Task: estimate the ωB97M-V//r²SCAN+rVV10 result for InCl3 on α-cristobalite SiO2(101) with 2.4 trimethylsiloxy and 2.4 OH groups per nm² (coverage 0.61 per nm², intact) (remark: not checked against measurements; distant slab atoms move, so it may depend on the cell's size; one of several forms of this termination; counts from the monomer, though the vapour can be largely dimers).
Answer: electronic adsorption energy ΔE_ads, exothermic negative -1.30 eV

Task: estimate the rev-vdW-DF2//r²SCAN+rVV10 result for PhSH adsorbed on amorphous HfO2 with 6.7 OH per nm² (coverage 0.84 per nm², intact) (remark: not checked against measurements; one small patch, and a learned potential made the glass).
Answer: electronic adsorption energy ΔE_ads, exothermic negative -0.89 eV

Q: What does r²SCAN+rVV10 give for atomic N adsorbed on Si(100)-(2×1), with one OH and one H on each dimer, and every OH on the same side of the row (coverage 0.85 per nm²) (remark: not checked against measurements; the gap nearly closes, so it's sensitive to the cell and method; a bond of the surface opens)?
A: The electronic adsorption energy ΔE_ads, exothermic negative is -4.95 eV and the adsorption energy referenced to half a gas-phase N2 molecule is -0.15 eV.

Q: What does RPBE//rev-vdW-DF2 give for C2H6_ads on molybdenum (111) (remark: the same calculation in rev-vdW-DF2 missed its lab check)?
A: The adsorbate binding energy (negative = attractive) is 0.15 eV and the formation energy relative to CH4(g) and H2(g) is 0.97 eV.

Q: What does optB88-vdW//rev-vdW-DF2 give for AlCl3 on Rh(211) (remark: the same calculation in rev-vdW-DF2 missed its lab check; some starts fell apart, so it may be short-lived)?
A: The adsorbate binding energy (negative = attractive) is -2.94 eV and the reaction energy of formation from solid aluminum, gaseous HCl and gaseous H2 is -6.23 eV.

Q: What does r²SCAN+rVV10 give for β-phase Si3N4(0001) with 6.0 NH2 and 6.0 NH per square nanometre and B2H6 adsorbed on it (coverage 0.67 per nm², intact) (remark: not checked against measurements)?
A: The electronic adsorption energy ΔE_ads, exothermic negative is -0.33 eV.

Q: What does RPA@PBEsol//r²SCAN+rVV10 give for MeOH adsorbed on fluorinated α-Al2O3(0001), with 15.3 bridging F per nm² (coverage 0.73 per nm², intact) (remark: not checked against measurements)?
A: The electronic adsorption energy ΔE_ads, exothermic negative is -0.16 eV.

Task: estimate the rev-vdW-DF2//r²SCAN+rVV10 result for NH2 on the wurtzite ZnO (10-10) surface, bare (coverage 0.75 per nm², intact) (remark: not checked against measurements; a self-trapped state could be lower; the gap nearly closes, so it's sensitive to the cell and method).
Answer: electronic adsorption energy ΔE_ads, exothermic negative -1.68 eV